DFT results

Formula	Symmetry	System	Method	Result
Ag$_2$HfSe$_3$	Cmc2$_1$	-	DFT-PBEsol	directional harmonic mean hole mass ⟨1/m$_h$*⟩⁻¹ 0.497 m0
CdBe$_2$S$_3$	Cc	-	LC-ωPBE	calculated band-gap energy 8.77 eV
Sn$_2$SiGe$_5$C$_2$	Cm	(001) plane strained biaxially by +1%	DFT (LDA)	density of states N(E) averaged over approximately E$_F$ ± 0.2 eV 0.075 states/eV per atom
InGa$_2$Al$_3$N$_6$	P3m1	ε$_{biax}$ = -2.25% in the (0001) plane, all other strains zero	DFT-PBEsol	mean nearest-neighbour (NN) spacing 1.900 Å; minimum distance from In to its nearest neighbors 2.046 Å; maximum first-shell bond length around indium 2.143 Å
MgPb$_4$SSe$_4$	I4/m	P = 6 GPa	DFT (r2SCAN)	V/N 24.9 Å3/atom
TaIr2In	P4/mmm	-	PET-OMat-S (machine-learned potential)	G$_{Hill}$ 42.04 GPa; Young's modulus (Voigt–Reuss–Hill average) 117.7 GPa; elastic constant C$_{11}$ 262.8 GPa; elastic constant C$_{12}$ 253.6 GPa; elastic constant C$_{13}$ 122.1 GPa; elastic constant C$_{33}$ 268.3 GPa
Cr$_4$Al$_{11}$	P-1	under uniaxial strain of +3.6% in the [100] direction, other dimensions fixed	TM	density of states N(E) averaged over approximately E$_F$ ± 0.4 eV 0.461 states/eV per atom; spin polarization ratio near the Fermi energy -39.53 %; largest atomic spin magnetic moment 1.818 Bohr magnetons
Hf$_3$RhMn$_2$Al$_3$	P-62m	-	DFT (r2SCAN)	density of states N(E) averaged over approximately E$_F$ ± 0.2 eV 0.682 states/eV per atom; spin polarization ratio near the Fermi energy -10.50 %; G$_{Hill}$ 43.65 GPa; Young's modulus (Voigt–Reuss–Hill average) 117.1 GPa; elastic constant C$_{11}$ 187.1 GPa; elastic constant C$_{12}$ 72.36 GPa
GdCuO$_2$	R-3m	-	hybrid DFT (HSE06)	net magnetic moment μ 1.75 μB per atom
ScTe	P6$_3$/mmc	-	mTASK	density of states N(E) averaged over approximately E$_F$ ± 0.2 eV 0.550 states/eV per atom
AuCd$_2$InS$_4$	I-42m	-	hybrid DFT (HSE06)	calculated band-gap energy 1.15 eV
La$_3$Pt$_2$AuIn$_3$	P-62m	-	SevenNet-l3i5 (machine-learned potential)	lowest optical phonon frequency at Γ (imaginary shown as negative) 51.19 cm⁻¹